DFT results

formula & symmetry & system & functional & remark & result & experiment \\
\hline
AlGaPAs & Pm & - & LDA & - & atomic volume 21.0 Å^3/atom & - \\
ZrTaNb$_2$N$_4$ & P3m1 & - & PBEsol & - & atomic volume 10.7 Å^3/atom & - \\
rock-salt HfN & Fm-3m & (110) surface, 9.6 Å film & PBE & - & WF 3.62 eV & HfN (Fm-3m): work function 3.7 eV \\
PdCo2Si6 & P-3m1 & (10-10) surface, 13.1 Å film & optB86b-vdW & doubtful: it includes the strain energy of another functional's geometry & γ$_{surf}$ 1.81 J/m² & - \\
CdZn2O3 & P3m1 & (11-20) surface, 5.1 Å film & PBEsol+D3 & - & E$_{vac}$ − E$_{CBM}$ 4.41 eV & - \\
Pt$_2$GeSi & Pmn2$_1$ & (100) face, slab thickness = 5.5 Å & PBE & - & γ$_{surf}$ 1.23 J/m² & - \\
pyrite-type copper diselenide & - & - & PBE & - & average DOS within approximately ±0.4 eV of the Fermi level 0.572 states/eV per atom & - \\
Zn4SnSiO8 & I-4 & - & LAK & - & calculated maximum bandgap in the neighbourhood of the Fermi energy 2.538 eV; calculated energy gap between occupied and unoccupied states 2.538 eV & - \\
Mg$_3$ZnS$_4$ & P$\bar{6}$m2 & (11$\bar{2}$0) face, slab thickness = 10.6 Å & PBE+D3(BJ) & - & valence band maximum below the vacuum level 5.76 eV & - \\
ZrTe2 & P-3m1 & sheet, 4 layers & LDA & - & average DOS within approximately ±0.2 eV of the Fermi level 0.332 states/eV per atom & - \\
NiAs-type vanadium phosphide & P6$_3$/mmc & (10$\bar{1}$0) face, slab thickness = 10.9 Å & PBE & - & average DOS within approximately ±0.2 eV of the Fermi level 0.929 states/eV per atom & - \\
WMoTe$_4$ & - & 2D slab & PBE & - & valence band maximum below the vacuum level 4.74 eV & - \\